First-principles data

[ωB97X-D3(BJ)] gaseous ZnEt(tBu)⁺, doublet, cation of: (tert-butyl)(ethyl)zinc: shortest Zn–C bond length (central atom to ligand) = 1.965 Å, center-to-ligand d_max(Zn–C) = 2.157 Å, θ(C–Zn–C) = 180 degrees
[ωB97X-D3(BJ)] gaseous ZnMe(dmae)⁺, doublet, rearranged, cation of: (2-dimethylaminoethoxo)(methyl)zinc: shortest zinc–carbon distance = 1.915 Å, d(Zn–O) = 1.819 Å, d(Zn–N) = 4.645 Å
[ωB97X-D3(BJ)] gaseous Zn(allyl)2⁻, doublet, rearranged, anion of: bis(allyl)zinc: shortest zinc–carbon distance = 2.078 Å
[ωB97X-D3(BJ)] gaseous ZnMe(iBu)⁺, doublet, cation of: isobutyl(methyl)zinc: shortest Zn–C bond length (central atom to ligand) = 1.956 Å, center-to-ligand d_max(Zn–C) = 2.142 Å, θ(C–Zn–C) = 178 degrees
[ωB97X-D3(BJ)] gaseous ZnEt2(OMe2)⁻, doublet, in loosely held pieces, anion of: (dimethyl ether)diethylzinc (remark: more diffuse functions might bind the anion more; the ion is at best metastable): shortest zinc–carbon distance = 2.029 Å, d(Zn–O) = 4.451 Å
[ωB97X-D3(BJ)] gaseous ZnEt(CF3)⁺, doublet, cation of: ethyl(trifluoromethyl)zinc: shortest Zn–C bond length (central atom to ligand) = 2.047 Å, center-to-ligand d_max(Zn–C) = 2.139 Å, θ(C–Zn–C) = 179 degrees
[ωB97X-D3(BJ)] gaseous ZnEtPh⁻, doublet, anion of: ethyl(phenyl)zinc (remark: the ion is at best metastable): shortest Zn–C bond length (central atom to ligand) = 2.036 Å, center-to-ligand d_max(Zn–C) = 2.041 Å, θ(C–Zn–C) = 124 degrees
[ωB97X-D3(BJ)] gaseous Zn(MeCp)2, name: bis(methylcyclopentadienyl)zinc: shortest Zn–C bond length (central atom to ligand) = 1.993 Å, center-to-ligand d_max(Zn–C) = 3.220 Å, MeCp-Zn-MeCp angle = 144 degrees
[ωB97X-D3(BJ)] gaseous ZnCpEt⁻, doublet, rearranged, anion of: (cyclopentadienyl)(ethyl)zinc (remark: the ion is at best metastable): shortest zinc–carbon distance = 2.030 Å
[ωB97X-D3(BJ)] gaseous ZnEt2(PMe3)⁻, doublet, in loosely held pieces, anion of: diethyl(trimethylphosphine)zinc (remark: the ion is at best metastable): shortest zinc–carbon distance = 2.038 Å, d(Zn–P) = 4.613 Å